DFT results

r2SCAN+rVV10//rev-vdW-DF2 predicts that cyclo[CCCH₂CH₂CHCHCH₂CH]* → cyclo[CCCH₂CH₂CCHCH₂CH]* + H* on Ru(0001) (remark: the same calculation in rev-vdW-DF2 missed its lab check) has an activation barrier from the adsorbed reactant of 0.32 eV. RPBE//rev-vdW-DF2 predicts that the reaction SiCl2F* → SiClF* + Cl* on Si-terminated C54-TiSi2(111) (remark: the saddle has no imaginary mode on a rigid slab; the top lies below the separated reactants or products) has an activation barrier from the adsorbed reactant of 0.15 eV. optB88-vdW//rev-vdW-DF2 gives the reaction SiI* → I* + Si* on Mo(110) (remark: the same calculation in rev-vdW-DF2 missed its lab check; the saddle is mainly another motion than the bond's breaking) an activation barrier from the adsorbed reactant of 0.14 eV. RPBE//rev-vdW-DF2 predicts that the dissociation of adsorbed CH₃C into adsorbed CH₂C and H on Rh(211) has an activation barrier from the adsorbed reactant of 0.81 eV. rev-vdW-DF2 gives the reaction CCHCHCCCHC* → CHCHCCCHC* + C* on Ir(211) (remark: this method missed its lab check) an activation barrier from the adsorbed reactant of 1.11 eV. optB88-vdW//rev-vdW-DF2 gives the reaction Al(hfac)(CH3)* → Al(CH3)* + hfac* on Al-terminated θ-CuAl2(001) (hfac: hexafluoroacetylacetonate) (remark: the same calculation in rev-vdW-DF2 missed its lab check; the saddle has no imaginary mode on a rigid slab; the barrier may be too low, as DFT didn't follow the whole path) an activation barrier from the adsorbed reactant of 1.62 eV. r2SCAN+rVV10//rev-vdW-DF2 predicts that the reaction C2H2* → 2 CH* on Ni-terminated δ-Ni2Si(100) (axes b < a < c) (remark: the same calculation in rev-vdW-DF2 missed its lab check; the saddle has no imaginary mode on a rigid slab; the surface itself rearranges; the barrier may be too low, as DFT didn't follow the whole path) has an activation barrier from the adsorbed reactant of 1.67 eV and an energy of the transition state relative to the gas-phase reactant of -0.70 eV. RPBE//rev-vdW-DF2 gives the reaction cyclo[CH2CH2CH2CHCHCH]* → chd* + H* on Si-terminated tetragonal MoSi2(112) (chd: 1,3-cyclohexadiene) (remark: the barrier may be too low, as DFT didn't follow the whole path) an activation barrier from the adsorbed reactant of 0.84 eV. r2SCAN+rVV10//rev-vdW-DF2 predicts that the reaction CHOH* → HCO* + H* on Mo/N-terminated β-Mo2N(001) (remark: the same calculation in rev-vdW-DF2 missed its lab check; the program warned about an electronic state) has an activation barrier from the adsorbed reactant of 0.73 eV.